Calculated properties

hafnium oxide (HfO$_2$) (Pca2$_1$), $\mathrm{Ta_{Hf}}$–$\mathrm{H_{i}}$ center, charge -1, spin 1/2, about C1 symmetry, nucleus: Hf with 7 O at 2.04 to 2.25 Å, 3.4 Å from the atom with the most spin by PBEsol on HSE06 geometries (remark: hardly checked against measurements for such a metal; the electron may be partly the host's own; the isotropic part lacks core polarization) -> isotropic ¹⁷⁷Hf hyperfine coupling a 21.0 MHz, axial ¹⁷⁷Hf hyperfine coupling b (A∥ = a + 2b) -0.56 MHz